Relaxed structures from a DFT study of a Si vacancy near the interface of SiO2 on 4H-SiC(1-100)

They can include metastable forms and reference structures, such as a clean host or a free molecule. Learned potentials proposed many of the starting structures, and made any amorphous part.

A periodic cell (C80H4O69Si111, charge -2), relaxed in r2SCAN:
264
Lattice="12.3112 0 0 0 10.0772 0 -0.1149 0.7693 25.09" pbc="T T T"
Si 7.62 5.162 0.203
Si 4.529 5.271 0.178
C 7.766 7.066 0.204
C 1.485 7.183 0.24
C 4.608 7.194 0.158
H 3.033 10.018 0.19
Si 1.482 5.295 0.312
Si 10.747 5.136 0.364
C 10.744 7.028 0.379
C 6.078 4.58 1.046
Si 6.06 2.684 1.137
Si 3.03 2.754 1.091
C 9.154 4.534 1.136
Si 3.055 7.756 1.146
Si 6.169 7.785 1.061
Si 12.291 2.641 1.169
Si 9.168 2.687 1.243
C 12.303 4.529 1.171
C 3.03 4.668 1.162
Si 9.215 7.758 1.205
Si 12.283 7.757 1.194
C 3.031 9.606 1.208
C 9.19 9.65 1.193
C 12.227 9.632 1.201
C 6.168 9.659 1.16
C 4.513 2.033 1.773
Si 4.571 0.244 2.024
C 1.516 2.075 2.021
Si 1.504 0.187 2.05
Si 7.65 0.194 2.104
Si 10.721 0.184 2.11
C 7.619 2.087 2.079
C 10.735 2.078 2.081
C 6.176 7.13 2.844
Si 3.087 5.208 2.945
Si 6.104 5.202 2.882
Si 9.186 5.206 2.926
C 3.055 7.125 2.915
C 12.292 7.09 2.947
Si -0.009 5.188 2.953
C 9.22 7.103 2.953
Si 1.565 2.69 3.804
Si 7.617 2.71 3.84
Si 10.749 2.699 3.842
C 1.529 4.582 3.837
C 7.658 4.598 3.807
C 10.741 4.587 3.82
C 4.622 4.744 3.8
Si 1.528 7.736 3.819
Si 4.618 7.738 3.781
Si 7.669 7.739 3.809
Si 10.757 7.728 3.838
C 1.5 9.61 3.822
C 4.603 9.636 3.807
C 7.672 9.619 3.856
C 10.74 9.616 3.866
Si -0.016 0.183 4.72
Si 3.057 0.191 4.699
Si 6.117 0.209 4.72
Si 9.199 0.188 4.736
C 9.216 2.082 4.727
C 12.284 2.075 4.713
C 2.915 1.996 4.784
C 6.27 2.022 4.82
Si 1.531 5.209 5.607
Si 4.611 5.199 5.555
Si 7.662 5.219 5.586
Si 10.749 5.216 5.598
C 1.524 7.107 5.613
C 4.611 7.12 5.593
C 7.675 7.114 5.596
C 10.755 7.109 5.618
Si 3.07 2.688 6.446
Si -0.016 2.694 6.482
Si 6.133 2.699 6.469
Si 9.211 2.698 6.499
C -0.028 4.587 6.502
C 3.07 4.583 6.498
C 6.135 4.589 6.485
C 9.214 4.59 6.492
Si -0.015 7.735 6.498
Si 3.077 7.732 6.484
Si 6.136 7.74 6.479
Si 9.212 7.741 6.489
C -0.021 9.623 6.506
C 3.057 9.607 6.498
C 6.136 9.617 6.502
C 9.218 9.629 6.515
C 1.504 2.073 7.387
C 4.599 2.066 7.353
C 7.685 2.08 7.404
C 10.762 2.083 7.411
Si 4.596 10.25 7.356
Si 1.523 10.259 7.372
Si 7.672 10.266 7.376
Si 10.759 10.262 7.395
Si 6.133 5.216 8.237
Si -0.036 5.216 8.279
Si 3.068 5.208 8.273
Si 9.216 5.221 8.265
C -0.028 7.111 8.297
C 3.071 7.103 8.285
C 6.155 7.108 8.264
C 9.219 7.116 8.279
Si 1.495 2.688 9.136
Si 4.602 2.693 9.087
Si 7.68 2.702 9.145
C 7.667 4.591 9.12
Si 4.63 7.723 9.148
C 4.604 9.607 9.142
Si 10.761 2.705 9.193
C 1.5 4.58 9.161
C 4.619 4.584 9.184
C 10.737 4.599 9.222
Si 1.526 7.735 9.155
Si 7.683 7.743 9.158
Si 10.74 7.743 9.184
C 1.509 9.621 9.169
C 7.689 9.627 9.163
C 10.764 9.632 9.188
C 3.06 2.038 9.935
C 6.119 2.063 9.984
Si 3.068 10.219 10.014
Si 6.137 10.256 10.004
C -0.008 2.091 10.132
C 9.212 2.074 10.054
Si -0.014 10.264 10.087
Si 9.225 10.268 10.055
Si 1.494 5.228 10.918
Si 7.658 5.229 10.856
C 1.527 7.119 10.946
C 4.672 7.105 10.948
Si 4.655 5.211 10.985
Si 10.726 5.251 11.022
C 7.69 7.127 10.957
C 10.721 7.145 11.007
Si 3.043 2.691 11.622
Si 6.077 2.669 11.725
Si 9.222 2.681 11.815
C 3.041 4.579 11.76
C 9.131 4.557 11.795
Si 3.117 7.689 11.786
Si -0.021 7.757 11.816
Si 6.181 7.793 11.842
C 3.08 9.56 11.812
C 6.146 9.668 11.783
Si -0.008 2.747 11.937
C 6.215 4.543 11.877
C -0.037 4.643 11.937
Si 9.185 7.81 11.886
C -0.013 9.619 11.896
C 9.229 9.687 11.855
C 4.524 2.083 12.61
C 1.619 2.044 12.665
C 7.612 2.111 12.653
C 10.745 2.082 12.743
Si 1.573 10.217 12.693
Si 4.598 10.268 12.665
Si 7.657 10.322 12.686
Si 10.769 10.285 12.798
O 8.706 4.938 13.172
O 3.28 6.919 13.25
O -0.06 7.101 13.327
Si 7.161 4.441 13.532
Si 2.991 5.325 13.459
O 6.39 7.488 13.481
O 8.985 7.557 13.528
Si 0.087 5.5 13.612
H 10.681 2.466 13.771
O 7.317 2.83 13.911
O 2.128 2.508 13.973
Si 3.772 2.767 14.133
H 4.63 9.816 14.073
O 1.563 5.236 14.211
O 1.714 9.722 14.236
O 7.62 9.716 14.209
O 4.005 4.396 14.345
Si 7.664 8.085 14.346
O 10.824 9.82 14.379
O 11.374 5.085 14.794
O 6.659 5.114 14.885
O 4.208 2.076 15.506
Si 1.756 9.005 15.673
O 2.791 7.75 15.753
O 7.656 7.809 15.946
Si 11.187 9.411 15.903
O 0.235 8.52 15.986
Si 11.315 4.686 16.356
Si 6.104 5.169 16.393
O 11.001 3.099 16.458
O 5.076 6.425 16.455
O 9.958 8.675 16.622
O 11.512 0.621 16.81
Si 3.989 7.541 16.837
O 2.274 10.105 16.763
Si 4.185 2.849 16.926
O 5.472 3.799 16.981
O 2.939 3.87 17.081
O 0.429 4.941 17.124
O 10.101 5.459 17.073
O 4.622 9.044 17.099
O 7.399 5.285 17.306
Si 8.506 8.354 17.254
Si 11.686 2.043 17.476
O 0.926 2.438 17.708
Si 3.581 10.161 17.733
Si 1.517 3.945 17.826
O 4.155 1.588 17.952
Si 8.793 5.539 18.027
O 7.775 9.642 17.971
O 3.26 7.113 18.223
O 8.682 7.149 18.362
O 11.024 2.158 18.935
O 8.907 4.363 19.153
O 3.183 9.6 19.201
O 1.792 4.367 19.354
Si 8.021 10.211 19.512
Si 3.343 8.02 19.571
O 9.598 9.811 19.622
O 7.888 1.797 19.781
O 4.833 7.788 20.135
Si 8.557 3.258 20.329
O 11.711 8.191 20.318
Si 11.281 2.179 20.54
O 2.094 7.601 20.473
O 7.017 9.325 20.479
Si 10.682 9.39 20.748
Si 1.195 4.38 20.861
O 11.546 0.661 21.042
O 0.197 3.112 20.996
O 0.357 5.767 21.03
O 9.902 2.798 21.109
Si 0.61 7.37 21.072
Si 6.111 8.077 21.088
O 6.933 6.683 21.238
O 7.774 4.194 21.424
O 2.432 4.212 21.906
O 9.691 8.972 21.938
Si 7.806 5.66 22.171
O 9.253 6.433 22.313
O 5.473 8.353 22.53
O 0.613 7.94 22.561
Si 9.388 7.886 23.072
O 2.934 8.977 23.116
Si 2.714 4.549 23.478
Si 4.47 8.946 23.642
O 4.088 5.426 23.739
O 7.333 5.476 23.71
Si 1.406 8.803 23.666
O 0.761 10.314 23.689
O 4.977 10.508 23.736
O 7.66 0.863 23.855
O 10.487 0.852 23.89
O 1.441 5.494 23.866
O 8.006 8.219 23.889
H 10.68 5.497 24.039
O 10.664 8.113 24.045
O 2.741 3.285 24.501
Si 11.971 1.034 24.582
Si 6.186 1.135 24.567
Si 9.066 1.193 24.617
O 6.082 2.755 24.703
O 12.182 2.654 24.767
O 9.085 2.815 24.826

A periodic cell (C80H4O69Si111, charge -2), relaxed in r2SCAN:
264
Lattice="12.3112 0 0 0 10.0772 0 -0.1149 0.7693 25.09" pbc="T T T"
H 3.066 0.009 0.222
Si 7.598 5.175 0.235
Si 4.509 5.297 0.198
C 7.737 7.088 0.24
C 4.593 7.219 0.172
Si 1.462 5.327 0.319
C 1.471 7.222 0.251
Si 10.716 5.159 0.376
C 10.716 7.058 0.392
C 6.053 4.592 1.089
Si 6.138 7.792 1.107
Si 12.258 2.673 1.167
Si 2.998 2.833 1.207
C 9.127 4.558 1.164
C 12.279 4.563 1.175
C 3.008 4.724 1.172
Si 3.047 7.796 1.166
Si 9.191 7.787 1.232
Si 12.261 7.785 1.202
C 3.044 9.669 1.238
C 6.137 9.678 1.242
C 9.149 9.682 1.237
C 12.204 9.659 1.204
Si 6.027 2.72 1.311
Si 9.108 2.719 1.355
C 1.473 2.1 2.021
Si 1.48 0.223 2.052
Si 10.702 0.206 2.128
Si 4.571 0.271 2.13
C 10.714 2.099 2.094
Si 7.623 0.219 2.194
C 4.471 2.192 2.185
C 7.549 2.117 2.268
Si 6.081 5.185 2.922
Si 9.181 5.246 2.936
C 3.051 7.141 2.928
C 6.132 7.103 2.889
Si 3.039 5.208 2.955
Si 12.277 5.223 2.959
C 9.217 7.132 2.967
C 12.286 7.125 2.952
C 3.953 2.973 3.46
Si 1.569 2.753 3.775
C 4.534 4.45 3.781
C 1.487 4.627 3.844
C 10.728 4.603 3.823
C 7.67 4.666 3.806
Si 7.659 7.732 3.846
Si 10.755 7.749 3.849
Si 1.529 7.766 3.826
Si 4.599 7.761 3.801
C 1.514 9.66 3.83
Si 10.755 2.711 3.855
C 4.611 9.64 3.855
C 7.673 9.607 3.908
C 10.747 9.63 3.875
Si 7.626 2.808 4.073
C 3.13 2.162 4.575
Si -0.014 0.208 4.723
Si 3.089 0.245 4.678
C -0.008 2.098 4.702
C 9.245 2.068 4.747
Si 6.129 0.2 4.83
Si 9.21 0.183 4.755
Si 4.607 5.153 5.545
Si 1.518 5.225 5.607
Si 7.664 5.221 5.595
Si 10.752 5.219 5.6
C 1.525 7.121 5.61
C 4.612 7.072 5.561
C 7.693 7.103 5.617
C 10.764 7.11 5.618
Si 6.305 2.61 6.144
Si 3.126 2.697 6.38
C 6.134 4.554 6.444
Si 0.004 2.699 6.462
Si 9.248 2.681 6.499
C -0.024 4.59 6.5
C 3.067 4.582 6.481
C 9.226 4.577 6.488
Si -0.011 7.739 6.497
Si 3.084 7.73 6.46
Si 6.145 7.684 6.488
Si 9.226 7.73 6.497
C -0.009 9.625 6.498
C 3.072 9.627 6.463
C 9.24 9.609 6.521
C 6.151 9.525 6.553
C 4.683 2.057 7.206
C 7.707 2.024 7.319
C 1.558 2.068 7.304
Si 4.624 10.245 7.332
C 10.799 2.075 7.404
Si 7.687 10.22 7.375
Si 1.541 10.253 7.35
Si 10.777 10.255 7.393
Si 6.137 5.169 8.199
Si -0.028 5.209 8.271
Si 3.082 5.201 8.252
Si 9.229 5.204 8.255
C -0.018 7.104 8.289
C 3.084 7.1 8.261
C 6.166 7.057 8.264
C 9.234 7.097 8.278
Si 4.65 2.675 8.981
Si 1.532 2.678 9.077
Si 7.68 2.672 9.069
C 1.515 4.569 9.136
C 4.628 4.559 9.148
C 7.677 4.559 9.084
Si 1.539 7.726 9.137
Si 4.647 7.706 9.127
Si 7.691 7.713 9.149
C 1.526 9.613 9.145
C 4.617 9.593 9.117
Si 10.783 2.693 9.173
C 10.752 4.585 9.213
Si 10.752 7.729 9.18
C 7.708 9.595 9.158
C 10.782 9.616 9.179
C 3.101 2.025 9.865
C 6.136 2.041 9.929
C 9.217 2.054 10.003
Si 3.088 10.206 9.985
Si 6.151 10.236 9.975
Si 9.239 10.248 10.038
C 0.026 2.078 10.088
Si 0.005 10.252 10.067
Si 7.667 5.204 10.822
Si 1.508 5.213 10.896
Si 4.669 5.19 10.948
C 1.54 7.105 10.925
C 4.683 7.086 10.925
C 7.702 7.101 10.945
Si 10.739 5.236 11.008
C 10.733 7.128 11
Si 3.071 2.675 11.563
Si 6.091 2.651 11.672
C 3.057 4.563 11.729
Si 9.228 2.663 11.767
C 6.226 4.522 11.84
C 9.141 4.539 11.765
Si -0.006 7.741 11.802
Si 3.132 7.673 11.762
Si 6.192 7.774 11.821
C 3.095 9.546 11.785
C 6.159 9.65 11.756
C 9.243 9.669 11.84
Si 0.015 2.733 11.895
C -0.022 4.628 11.921
Si 9.195 7.791 11.874
C 0.002 9.604 11.878
C 1.642 2.028 12.615
C 4.542 2.067 12.567
C 7.623 2.095 12.612
Si 4.613 10.254 12.634
C 10.761 2.068 12.692
Si 1.591 10.202 12.665
Si 7.668 10.308 12.658
Si 10.783 10.274 12.777
O 8.714 4.92 13.141
O 3.292 6.904 13.227
O -0.039 7.085 13.313
Si 3.009 5.308 13.429
Si 7.167 4.423 13.496
O 6.396 7.48 13.464
O 8.991 7.546 13.519
Si 0.107 5.483 13.601
H 10.693 2.468 13.713
O 2.148 2.497 13.921
O 7.324 2.812 13.87
H 4.641 9.812 14.047
Si 3.789 2.754 14.091
O 1.586 5.216 14.191
O 1.729 9.71 14.211
O 7.626 9.711 14.185
O 4.025 4.381 14.313
Si 7.668 8.081 14.328
O 10.838 9.831 14.367
O 6.662 5.101 14.847
O 11.407 5.083 14.804
O 4.204 2.07 15.476
Si 1.765 8.997 15.65
O 2.793 7.735 15.743
O 7.656 7.816 15.932
Si 11.194 9.416 15.891
O 0.242 8.522 15.969
Si 11.345 4.684 16.366
Si 6.117 5.156 16.359
O 5.081 6.406 16.442
O 11.028 3.098 16.464
O 9.959 8.686 16.61
O 2.289 10.101 16.734
O 11.525 0.618 16.811
Si 3.993 7.523 16.825
Si 4.198 2.838 16.898
O 5.489 3.784 16.947
O 2.956 3.857 17.098
O 0.454 4.931 17.149
O 10.128 5.455 17.087
O 4.631 9.024 17.084
Si 8.505 8.361 17.239
O 7.423 5.272 17.259
Si 11.701 2.037 17.484
O 0.94 2.427 17.735
Si 3.594 10.15 17.705
O 4.182 1.572 17.92
Si 1.539 3.932 17.854
Si 8.799 5.539 18.01
O 7.776 9.647 17.966
O 3.266 7.104 18.217
O 8.676 7.149 18.342
O 11.027 2.152 18.94
O 8.885 4.375 19.154
O 3.184 9.6 19.175
O 1.817 4.347 19.388
Si 8.011 10.216 19.509
Si 3.329 8.023 19.558
O 9.584 9.807 19.63
O 7.883 1.805 19.789
O 4.808 7.79 20.152
Si 8.547 3.273 20.334
O 11.679 8.179 20.359
Si 11.274 2.182 20.546
O 2.067 7.625 20.456
O 6.998 9.332 20.471
Si 10.657 9.393 20.769
Si 1.21 4.363 20.894
O 0.194 3.106 21.011
O 11.523 0.663 21.058
O 9.897 2.817 21.107
O 0.382 5.759 21.056
Si 0.601 7.368 21.087
Si 6.085 8.098 21.098
O 6.898 6.701 21.274
O 7.771 4.214 21.44
O 2.428 4.171 21.964
O 9.651 9.003 21.958
Si 7.78 5.677 22.197
O 9.217 6.465 22.347
O 5.448 8.415 22.534
O 0.615 7.935 22.579
Si 9.351 7.922 23.098
O 2.908 9.022 23.137
Si 2.726 4.532 23.533
O 7.304 5.488 23.739
Si 1.378 8.835 23.676
Si 4.444 8.975 23.66
O 0.695 10.331 23.682
O 4.087 5.444 23.761
O 4.931 10.537 23.8
O 7.577 0.939 23.921
O 10.413 0.925 23.933
O 1.44 5.475 23.894
O 7.972 8.258 23.924
H 10.642 5.524 24.05
O 10.636 8.152 24.058
Si 11.923 1.066 24.59
O 2.812 3.299 24.602
Si 6.117 1.15 24.663
Si 8.996 1.24 24.681
O 12.155 2.686 24.764
O 5.872 2.743 24.913
O 8.944 2.853 24.934

A periodic cell (C80H4O69Si111, charge +1, net moment 1 μB), relaxed in r2SCAN:
264
Lattice="12.3112 0 0 0 10.0772 0 -0.1149 0.7693 25.09" pbc="T T T"
C 4.614 7.159 0.149
H 3.017 9.969 0.132
Si 7.623 5.125 0.19
Si 4.536 5.254 0.159
C 7.762 7.042 0.217
C 1.505 7.155 0.246
Si 1.488 5.261 0.316
Si 10.757 5.126 0.354
C 10.748 7.019 0.381
Si 3.038 2.751 1.035
Si 6.068 2.641 1.086
C 6.046 4.518 1.065
C 9.153 4.525 1.137
Si 3.074 7.718 1.133
Si 6.163 7.723 1.059
C 6.188 9.631 1.133
Si 0.005 2.64 1.157
Si 9.174 2.686 1.228
C 0.003 4.52 1.183
C 3.072 4.625 1.19
Si 9.219 7.741 1.208
Si 12.291 7.744 1.191
C 3.05 9.615 1.171
C 9.198 9.641 1.177
C 12.249 9.626 1.194
Si 4.615 0.141 1.963
Si 1.512 0.175 2.043
C 1.598 2.067 2.023
Si 7.671 0.172 2.091
Si 10.733 0.172 2.098
C 7.577 2.067 2.069
C 10.751 2.069 2.07
Si 6.093 5.145 2.912
Si 9.185 5.21 2.926
C 3.083 7.091 2.923
C 6.138 7.072 2.862
Si 3.081 5.174 2.979
Si 12.296 5.199 2.958
C -0.01 7.103 2.952
C 9.209 7.11 2.959
Si 1.603 2.724 3.816
Si 7.588 2.723 3.834
Si 10.753 2.703 3.835
C 1.525 4.597 3.846
C 7.649 4.595 3.808
C 10.736 4.591 3.818
Si 1.538 7.742 3.834
Si 4.613 7.746 3.776
Si 7.658 7.732 3.824
Si 10.757 7.735 3.847
C 7.651 9.641 3.848
C 1.538 9.652 3.822
C 4.605 9.675 3.755
C 4.594 4.412 3.882
C 10.745 9.626 3.855
C 4.596 2.867 4.222
Si -0.01 0.188 4.723
Si 3.1 0.244 4.684
Si 6.092 0.246 4.697
Si 9.202 0.186 4.736
C 0.024 2.086 4.695
C 9.171 2.084 4.706
C 3.241 2.185 4.662
C 5.948 2.186 4.671
Si 1.517 5.238 5.629
Si 4.595 5.232 5.614
Si 7.663 5.238 5.601
Si 10.744 5.233 5.604
C 1.522 7.132 5.61
C 4.606 7.142 5.562
C 7.671 7.129 5.594
C 10.753 7.123 5.613
Si -0.019 2.719 6.481
Si 3.072 2.738 6.492
Si 6.113 2.738 6.488
Si 9.208 2.718 6.49
C 3.059 4.62 6.514
C 6.127 4.617 6.487
C 9.209 4.606 6.483
C 12.277 4.607 6.497
Si -0.024 7.753 6.509
Si 3.067 7.766 6.483
Si 6.139 7.769 6.475
Si 9.214 7.754 6.497
C -0.02 9.641 6.493
C 9.215 9.642 6.501
C 3.065 9.663 6.46
C 6.127 9.664 6.463
C 1.513 2.096 7.348
C 7.664 2.096 7.348
C 4.595 2.1 7.354
C 10.757 2.101 7.382
Si 1.518 10.279 7.372
Si 4.595 10.284 7.368
Si 7.672 10.28 7.371
Si 10.757 10.278 7.395
C 6.146 7.143 8.244
Si 3.059 5.248 8.301
Si 9.213 5.242 8.271
Si 12.268 5.24 8.289
Si 6.127 5.25 8.254
C -0.031 7.133 8.289
C 3.068 7.143 8.268
C 9.214 7.135 8.269
Si 1.496 2.715 9.132
Si 4.598 2.726 9.105
Si 7.665 2.725 9.13
C 7.661 4.612 9.105
C 4.601 9.635 9.127
C 7.681 9.652 9.141
Si 10.757 2.728 9.185
C 1.495 4.605 9.155
C 4.612 4.616 9.18
C 10.732 4.619 9.21
Si 1.519 7.762 9.159
Si 4.626 7.753 9.152
Si 7.679 7.767 9.157
Si 10.735 7.763 9.189
C 1.51 9.648 9.151
C 10.761 9.653 9.172
C 3.055 2.065 9.924
C 6.116 2.088 9.97
C 9.201 2.095 10.019
Si 3.064 10.245 10.018
Si 6.133 10.282 10.004
Si 9.22 10.289 10.049
C -0.01 2.113 10.104
Si -0.018 10.287 10.086
Si 1.487 5.251 10.929
Si 7.651 5.251 10.857
C 1.523 7.142 10.934
C 4.667 7.13 10.935
C 7.683 7.149 10.938
Si 4.651 5.238 10.999
Si 10.723 5.272 11.025
C 10.715 7.165 10.994
Si 3.037 2.715 11.625
Si 6.072 2.692 11.728
Si 9.214 2.699 11.799
C 3.036 4.603 11.755
C 9.126 4.576 11.781
Si 3.113 7.713 11.785
Si -0.027 7.779 11.815
Si 6.176 7.817 11.838
C 3.076 9.584 11.799
C 6.142 9.69 11.768
C 9.223 9.708 11.836
Si -0.012 2.769 11.932
C 6.211 4.565 11.868
C -0.042 4.664 11.932
Si 9.178 7.831 11.88
C -0.016 9.641 11.881
C 4.518 2.104 12.599
C 7.609 2.128 12.638
C 1.613 2.062 12.656
C 10.738 2.099 12.717
Si 1.569 10.235 12.697
Si 4.595 10.29 12.662
Si 7.653 10.34 12.682
Si 10.763 10.303 12.793
O 8.704 4.957 13.154
O 3.282 6.939 13.237
O 12.239 7.118 13.315
Si 7.161 4.461 13.536
Si 2.988 5.348 13.466
O 6.383 7.502 13.463
O 8.975 7.572 13.51
Si 0.077 5.52 13.623
H 10.669 2.491 13.743
O 7.317 2.847 13.892
O 2.122 2.536 13.956
Si 3.767 2.784 14.136
H 4.63 9.828 14.064
O 1.558 5.26 14.204
O 1.72 9.724 14.226
O 7.613 9.726 14.194
O 4.005 4.413 14.335
Si 7.656 8.096 14.342
O 10.817 9.826 14.36
O 11.365 5.096 14.796
O 6.652 5.133 14.877
O 4.205 2.074 15.493
O 2.787 7.743 15.74
Si 1.752 9 15.669
O 7.644 7.809 15.934
Si 11.18 9.406 15.889
O 0.228 8.515 15.957
Si 11.317 4.686 16.361
Si 6.102 5.164 16.395
O 11.001 3.1 16.453
O 5.068 6.412 16.462
O 9.948 8.671 16.602
O 11.508 0.615 16.792
Si 3.979 7.529 16.833
O 2.268 10.095 16.761
Si 4.193 2.837 16.923
O 5.482 3.784 16.967
O 2.949 3.861 17.072
O 0.439 4.937 17.113
O 10.111 5.457 17.094
O 4.615 9.027 17.105
Si 8.499 8.348 17.242
O 7.407 5.273 17.293
Si 11.687 2.034 17.461
O 0.925 2.429 17.699
Si 3.577 10.15 17.73
Si 1.523 3.932 17.805
O 4.158 1.575 17.945
Si 8.791 5.537 18.026
O 7.766 9.636 17.96
O 3.237 7.101 18.218
O 8.671 7.148 18.357
O 11.027 2.13 18.929
O 8.889 4.37 19.172
O 3.18 9.59 19.205
O 1.795 4.346 19.344
Si 8.007 10.199 19.494
Si 3.322 8.008 19.558
O 9.58 9.786 19.628
O 7.882 1.78 19.787
O 4.803 7.755 20.154
Si 8.558 3.238 20.319
O 11.681 8.153 20.358
Si 11.278 2.15 20.527
O 2.076 7.599 20.482
O 7.005 9.303 20.471
Si 10.66 9.37 20.748
Si 1.191 4.336 20.835
O 0.205 3.068 21.007
Si 6.111 8.044 21.049
O 9.905 2.781 21.105
O 0.369 5.725 21.054
Si 0.598 7.331 21.065
O 11.527 10.711 21.059
O 6.943 6.655 21.229
O 7.777 4.153 21.454
O 2.44 4.159 21.899
O 9.663 8.965 21.955
Si 7.793 5.624 22.16
O 9.232 6.402 22.378
O 5.506 8.295 22.531
O 0.606 7.863 22.586
Si 9.368 7.875 23.073
O 2.938 8.92 23.112
Si 2.748 4.508 23.436
Si 1.407 8.757 23.639
Si 4.478 8.882 23.594
O 4.101 5.401 23.74
O 7.287 5.447 23.718
O 0.784 10.278 23.694
O 4.963 10.452 23.724
O 7.662 0.876 23.838
O 10.508 0.87 23.895
O 1.469 5.401 23.907
O 7.989 8.216 23.923
H 10.703 5.471 24.037
O 10.644 8.118 24.057
Si 6.183 1.069 24.513
O 2.859 3.232 24.498
Si 11.999 1.021 24.562
Si 9.079 1.19 24.596
O 5.937 2.684 24.708
O -0.064 2.641 24.773
O 9.057 2.811 24.822
